Calculated properties

| formula | theory | singlet–triplet splitting E(T) − E(S) [kJ/mol] |
|---|---|---|
| gaseous RuO(CH3CH(CH3)O)F3 | ωB97M-V//ωB97X-D3(BJ) | 32.7 |
| gaseous Rh(OH)2Cl | PW6B95-D3(BJ)//ωB97X-D3(BJ) | 17.9 |